DFT results

Compound	Space group	Functional	Crystal density [g/cm^3]	E_hull (compound itself excluded from the hull) [meV/atom]	E_coh [eV per atom]
FeTeSe	Pmn21, No. 31	r2SCAN+rVV10	7.82	61	3.57